Computed values

Sr4As2O in I4/mmm | r²SCAN and r²SCAN+rVV10 | ωLO,max 404 cm-1
Ge5Si11 in P1 | DFT (r2SCAN) | ωLO,max 499 cm-1
Ca3GeN3 in R-3 | DFT (r2SCAN) | ωLO,max 681 cm-1
Rb2Ti4O9 in C2/m | DFT (r2SCAN) | ωLO,max 941 cm-1
Na2CS3 in C2/c | DFT (r2SCAN) | ωLO,max 936 cm-1
YAuSe2 in Pmn21 | r²SCAN and r²SCAN+rVV10 | ωLO,max 239 cm-1
α-PbO2-type MnF2 | r²SCAN+U and HSE06 | ωLO,max 508 cm-1
stannite CuZn2InS4 in I-42m | DFT (r2SCAN) | ωLO,max 352 cm-1
CrSbF10 in P21/c | r²SCAN+U+rVV10 and HSE06 | ωLO,max 862 cm-1
V2MoSiO6 in P1 | r²SCAN+U and HSE06 | ωLO,max 778 cm-1
GdBiO4 in C2/c | r²SCAN and PBEsol | ωLO,max 627 cm-1
YWN3 in R3c | DFT (r2SCAN) | ωLO,max 851 cm-1
monoclinic NaSbS2 in C2/c | DFT (r2SCAN) | ωLO,max 342 cm-1
NiB4O7 in Cmcm | r²SCAN+U and HSE06 | ωLO,max 1340 cm-1
NiGeO3 in R-3 | r²SCAN+U and HSE06 | ωLO,max 728 cm-1
Ca3Lu4O9 in R3 | DFT (r2SCAN) | ωLO,max 672 cm-1
Ba4AgF10 in R-3m | PBEsol+U | ωLO,max 448 cm-1
Sr5Sn2P6 in Pbam | r²SCAN and r²SCAN+rVV10 | ωLO,max 336 cm-1
Ca4Bi6O13 in Amm2 | DFT (r2SCAN) | ωLO,max 714 cm-1
Dy3BeCrS7 in P63 | r²SCAN and HSE06 | ωLO,max 555 cm-1
Na2MnGeO4 in Pc | r²SCAN+U and HSE06 | ωLO,max 792 cm-1
CaHfIrO6 in P-31c | r²SCAN and HSE06 | ωLO,max 717 cm-1
LaBi2O4I in P4/mmm | DFT (r2SCAN) | ωLO,max 507 cm-1
ScNbO4 in C2/c | DFT (r2SCAN) | ωLO,max 851 cm-1
π-GdBO3 in C2/c | r²SCAN and HSE06 | ωLO,max 1186 cm-1
LiSr2ReN4 in P21/m | DFT (r2SCAN) | ωLO,max 980 cm-1
In3GaP4 in P-43m | DFT (r2SCAN) | ωLO,max 352 cm-1
IrSi3P2 in P1 | DFT (r2SCAN) | ωLO,max 555 cm-1
KOH in P21/c | DFT (r2SCAN) | ωLO,max 3596 cm-1
weberite-type Na2Te2O7 | DFT (r2SCAN) | ωLO,max 838 cm-1
Cs2Al2Si3O10 in Fdd2 | DFT (r2SCAN) | ωLO,max 1128 cm-1
MgCoGe2O6 in P-1 | r²SCAN+U and HSE06 | ωLO,max 890 cm-1